Compound, Space group, Case, Theory, Remark, Result
SbAlCl6, "C2/m, no. 12", "+1% (010) biaxial strain, out-of-plane dimension fixed", r2SCAN+D3(BJ), -, E_strain -0.084 meV atom⁻¹; average of the two in-plane principal stresses (tension taken as positive) 0.168 GPa
intermetallic ScAuAl, "P-62c, no. 190", +1.6% equibiaxial strain in (10-10), SG4, "doubtful: the k-mesh, or the interpolation on it, may be too coarse", E_strain 4.982 meV atom⁻¹
intermetallic Ni3HgAlGa, "Pmmm, no. 47", -0.5% equibiaxial strain in (001), MACE-MPA-0 (machine-learned potential), -, E_strain 0.240 meV atom⁻¹; average of the two in-plane principal stresses (tension taken as positive) -0.579 GPa
Sr2ZrPt3Sb4 (strontium zirconium platinum antimonide), "P-4m2, no. 115", +1.2% equibiaxial strain in (001), CHGNet 0.3.0 (machine-learned potential), doubtful: it relaxed to a cell whose proportions differ from the given one's by over 8%, E_strain 1.265 meV atom⁻¹; average of the two in-plane principal stresses (tension taken as positive) 0.635 GPa
intermetallic Ru2AgCu3, "Amm2, no. 38", "ε_[001] = -1.5%, uniaxial", PET-OMat-S (machine-learned potential), -, E_strain 1.497 meV atom⁻¹; uniaxial normal stress (compression negative) -2.273 GPa
MgZn2O3 (magnesium zinc oxide), "P-3m1, no. 164", "+1.6% (0001) biaxial strain, out-of-plane dimension fixed", rigid-ion Morse (force field), -, E_strain 6.203 meV atom⁻¹; average of the two in-plane principal stresses (tension taken as positive) 6.487 GPa
CaReF6, R-3, -1.6% uniaxial strain along [0001], SevenNet-0 (machine-learned potential), doubtful, E_strain 0.306 meV atom⁻¹; uniaxial normal stress (compression negative) -0.202 GPa
β-plumbous oxide, -, +1.2% equibiaxial strain in (100), rev-vdW-DF2, -, E_strain 1.274 meV atom⁻¹; average of the two in-plane principal stresses (tension taken as positive) 1.049 GPa